[DFT (PBE)] CaGaSiH (P3m1), on the lattice of CaGaGeH: mean distance from the Si site to its 3 nearest neighbours = 2.475 Å